compound & space group & case & theory & result \\
\hline
orthorhombic C$_2$Cl$_4$N$_3$P & #63 & at 1 GPa & r2SCAN+D4 & average volume per atom 18.1 A^3/atom \\
tetragonal Al$_5$NbTi$_2$ & #139 & +2.25% shear strain between [100] and [001] & DFT-PBEsol & N(E) within ~0.2 eV of E$_F$ 0.628 states/eV per atom; E$_{strained}$ − E$_{unstrained}$ 2.763 meV/atom; shear stress component 2.495 GPa \\
tetragonal In$_3$P$_2$Sb & #139 & - & MACE-MPA-0 (machine-learned potential) & average volume per atom 23.7 A^3/atom \\
Cr8Co & I4/mmm & +1.5% biaxial strain in the (001) plane & MEAM (force field) & E$_{strained}$ − E$_{unstrained}$ 5.295 meV/atom; mean in-plane normal stress in the tension-positive convention 4.692 GPa \\